Simulation summary

| Compound | Symmetry | Functional | Static k value |
|---|---|---|---|
| Ag4TeS7 | P1 | DFT-r2SCAN | 11.8 |